[PET-OMat-S (machine-learned potential)] Co₃Ge₂S₂ [R3̄m]: mean atomic volume = 13.9 Å^3/atom
[r2SCAN meta-GGA] HgMgBa₆ [I4/mmm]: bulk modulus B0 = 11 GPa